Simulation summary

r²SCAN gives the vacancy-type Frank partial dislocation in SiC in F-43m (Burgers vector 1/3⟨111⟩, line along ⟨110⟩, fault plane (111), lowest core structure found, dipole array with cores 13 Å apart) (remark: not checked against measurements; the cell has little or no gap, so it may not be converged) a smallest Si-C bond distance at the Si core of 1.82 Å, a length of the most extended silicon–carbon bond at the silicon core of 2.11 Å, a minimum Si-Si bond length at the Si core of 2.36 Å and a longest Si–Si bond length in the Si dislocation core of 2.47 Å.